Nb<sub>5</sub>Ag [No. 65]
functional: optPBE-vdW
density of states within about 0.2 eV of the Fermi level: 1.003 states/eV per atom

Hf<sub>2</sub>CS [No. 160]
functional: OFR2
remark: doubtful: the average over energy may be far from the value at the Fermi level itself, and can even change the other way
density of states within about 0.2 eV of the Fermi level: 0.108 states/eV per atom

PdAgC<sub>2</sub> [No. 194]
functional: HSE
density of states within about 0.2 eV of the Fermi level: 0.338 states/eV per atom
shear modulus (Hill average): 40.02 GPa
Young's modulus (Hill average): 110.9 GPa
elastic constant C11: 190.1 GPa
elastic constant C12: 135.1 GPa
elastic constant C13: 108.1 GPa

MoV<sub>2</sub>N [No. 12]
functional: HSE
density of states within about 0.2 eV of the Fermi level: 0.495 states/eV per atom
mean Fermi velocity: 5.125 10⁵ m/s

Cd<sub>4</sub>SnS<sub>5</sub> [No. 139]
functional: r²SCAN
density of states within about 0.2 eV of the Fermi level: 0.088 states/eV per atom

ZrAuGe<sub>2</sub> [No. 129], lattice fixed to that of ZrCuGe<sub>2</sub>
functional: r²SCAN
density of states within about 0.2 eV of the Fermi level: 0.369 states/eV per atom

In3GaP2Sb2 [C2/m], on the lattice of In3GaAs2Sb2
functional: r²SCAN
density of states within about 0.2 eV of the Fermi level: 0.453 states/eV per atom

Cu<sub>2</sub>HgGeS<sub>2</sub>Te<sub>2</sub> [No. 42], biaxially strained by -1.6% in the (010) plane
functional: r²SCAN+SOC
density of states within about 0.2 eV of the Fermi level: 0.041 states/eV per atom
energy relative to the unstrained cell: 4.304 meV/atom
mean in-plane stress, positive in tension: -1.824 GPa